## In2Al5As5Sb2 (space group Cm), Ga substituting for In (site 2 of 2), 1 in 6
rev-vdW-DF2 results
remark: doubtful: it includes the strain energy of another functional's geometry
energy of substitution: -0.25 eV

## LaAuO3 (space group P21/m, #11)
SevenNet-l3i5 (machine-learned potential) results
frequency of the lowest Γ-point optical mode (negative values denote imaginary frequencies): 88.27 1/cm